Within r2SCAN ΔSCF, an O atom (neighbours In at 2.04 Å (which has 5 O), In at 2.05 Å (5 O), In at 2.09 Å (4 O); 2.63 Å from the defect) at interstitial H (charge -1; as H on metal; nearest metals In at 1.9 Å, In at 2.3 Å, Zn at 2.6 Å, Zn at 2.9 Å and In at 3.2 Å) in amorphous In-Zn oxide (In:Zn = 5:1) (remark: not checked against measurements; a learned potential made the glass; usually not the lowest form at this charge; without the cell's charged background, about 0.2 eV higher per unit of positive charge) is found to have an O 1s BE shift vs. mean O BE of the defect-free film of -0.30 eV.
the gas-phase ion-pair formation e⁻ + Co(NMe2) → Co⁺ + NMe2⁻ + e⁻ was studied in ωB97M-V//ωB97X-D3(BJ) (remark: not checked against measurements; a ground state's spin is unsure; spin-contaminated), where its thermochemical onset at 0 K equals 9.21 eV.
Within transition-state theory on r2SCAN+rVV10, the reaction Hf(MeCp)2Me(OMe) → C14H19HfO* + H* (by C-H scission; Hf(MeCp)2Me(OMe) = methoxo(methyl)bis(methylcyclopentadienyl)hafnium) on clean (110) surface of tungsten (in-plane cell area 1.13 nm², pressure of the gas 10 Pa) (remark: this method missed its lab check on sticking probabilities; crowded by its periodic images; with estimated vibrations) is found to have a log k$_{b}$ (base 10, backward reaction, s⁻¹) at 250 °C of 3.1 and a log10 of the reaction probability per impingement at T = 250 °C of 0.0.
Within rev-vdW-DF2//r2SCAN+rVV10, the reaction Hacac → acac* + H* (by O-H scission, opening one of the surface's Si-N bonds; Hacac = acetylacetone (enol)) on β-Si3N4(0001) with 6.0 OH and 6.0 NH per nm² (1.50 nm² cell) (remark: not checked against measurements; the slab has a lower form) is found to have a ΔE, separated reactants → adsorbed products of 0.96 eV.
An O atom (bonded to C, and to Ru of the surface; one of 2 alike) of intact adsorbed CoCp(CO)2 on bare Ru(0001) (coverage 0.99 per nm²) was studied in r2SCAN on r2SCAN+rVV10 geometries (remark: at best metastable, as a reacted form is lower), where its ground-state partial charge on O from Bader analysis equals -1.12 e, its net Bader charge of the core-ionized oxygen atom, core-hole charge included equals -0.75 e and its number of electrons gained by the adsorbate on core-hole formation from Bader analysis, which overestimates the charge transfer equals 0.85.
Within B3LYP-D4/C-PCM, the first transition state in the aqueous oxidation of the Si-C bond of SiF3-CH3 (a cluster model of a low-k organosilicate) by peracetic acid (3 further explicit waters, etchant at 1 mol/L, multistep oxidation; at this point: 2 Si-O bonds form and H transfer) is found to have a Si–C(leaving group) distance of 1.843 Å and a magnitude of the imaginary wavenumber of 62 cm-1.
Within HSE06, an added F atom (bonded to 1 Si at 1.62 Å; 1.0 Å into the Si from the interface) at a regular Si-Si bond with added F (charge -1; 1.2 Å into the Si from the interface) in a stack of nitrided SiO$_{2}$/Si(001) (remark: one small model of the interface; atoms move off their sites) is found to have a net charge on F from ground-state IAO population analysis of -0.55 e.
An In atom (bonded to 6 O at 2.08 to 2.29 Å) in a-In–Ga–Zn–O with cation ratio In:Ga:Zn = 5:1:6 (defect-free quenched configuration #3) was studied in HSE06 on r2SCAN geometries (remark: such values missed their lab check, which had only other elements; a learned potential made the glass; the sign means little, as η is near 1), where its ¹¹⁵In NQCC (C_Q) equals 190 MHz.
Within LDA + Kubo-Greenwood on PBEsol geometries, randomly located oxygen interstitial defects (O_i) in tetragonal Al$_{3}$Ti [I4/mmm] (D0₂₂ structure, 6.2 defects per 100 lattice sites, static lattice, directionally averaged) (remark: not checked against measurements) is found to have an electrical resistivity in the T → 0 limit of 98.9 μΩ-cm and a residual resistivity per unit defect concentration of 16 μΩ cm per % of sites.
Within PBEsol + Boltzmann transport with a constant relaxation time, TiP [P63/mmc] (r2SCAN structure) (remark: the same calculation in r2SCAN missed its lab check on Hall coefficients for a constant mean free path; the mean Hall coefficient's sign depends on the scattering that is assumed) is found to have a low-field Hall coefficient R$_{0}$ for H ∥ a at T = 295 K of 1.92 ×10⁻¹⁰ m³/C, a low-field ordinary R$_{H}$ (295 K, H ∥ c) of -2.71 ×10⁻¹⁰ m³/C and an ordinary Hall coefficient R$_{0}$ in the weak-field limit at 295 K, averaged over directions (negative for electron-like carriers) of 0.375 ×10⁻¹⁰ m³/C.
Within ωB97M-V//PBE0-D3(BJ), gaseous ReCl(CO)5 is found to have a spin multiplicity of the lowest-energy spin state of 1.
famatinite-type Cu$_{3}$SbSe$_{4}$ (geometry optimized at the r²SCAN level) was studied in HSE06 + Boltzmann transport with a constant mean free path (remark: the same calculation in r2SCAN missed its lab check; its Fermi surface is small, so slight doping could change this greatly), where its low-field Hall coefficient R$_{0}$ for H ∥ a at T = 295 K equals -12.2 ×10⁻¹⁰ m³/C, its low-field ordinary R$_{H}$ (295 K, H ∥ c) equals -126 ×10⁻¹⁰ m³/C and its ordinary Hall coefficient R$_{0}$ in the weak-field limit at 295 K, averaged over directions (negative for electron-like carriers) equals -50.3 ×10⁻¹⁰ m³/C.
Within PBEsol + dilute-defect thermodynamics, an Al-on-Au antisite (Al$_\text{Au}$) in cubic AuAl$_{2}$ [Fm-3m] (remark: not checked against measurements) is found to have an effective E$_{f}$ of the defect in stoichiometric material at low T of 1.27 eV.
An O atom (bonded to C, and to Mo of the surface) of intact adsorbed tricarbonyl(1,3-cyclohexadiene)ruthenium on pristine molybdenum (110) substrate (adsorption density 0.89 nm⁻²) was studied in r2SCAN+rVV10, where its length of the O–C bond equals 1.27 Å, its oxygen–molybdenum bond distance to the surface equals 2.17 Å and its height relative to the topmost heavy atom of the surface before adsorption equals 2.2 Å.
H$_{3}$O⁺-assisted hydrolysis of Al(OH)$_{2}$(H$_{2}$O)–NHAl(OH)$_{2}$(H$_{2}$O) (a cluster mimicking AlN) at the Al–N bond in water (1 M etchant, +3 explicit H2O, hydrolytic cleavage) was studied in r2SCAN-D4/SMD//B3LYP-D4 (remark: this method missed its lab check; includes the metal's uptake of water; the metal may hold too few waters; forms with a further bridge, which can be much lower, were left out), where its complexation free energy at 25 °C (reactant complex minus separated reactants) equals -33.9 kJ/mol, its Gibbs energy of activation Δ‡G from separated reactants (aluminum–nitrogen bond cleavage, T = 25 °C) equals 24.8 kJ/mol and its free energy of the product complex with respect to the isolated reactants at 25 °C equals -70.4 kJ/mol.
Within r²SCAN, O-site H in TiN(111)/o-phase Hf$_{0.5}$Zr$_{0.5}$O$_{2}$/TiN(111) (interface 1, 0.9 Å from the electrode's outermost plane, site bonded to 3 Ti and 1 Zr, 6.3×10¹³ /cm²) (remark: one site in one model; the oxide holds a little charge at the Fermi level; only its sign was checked against measurements) is found to have a ΔΦ$_{B}$,n (> 0 when the effective work function increases) of 0.02 eV.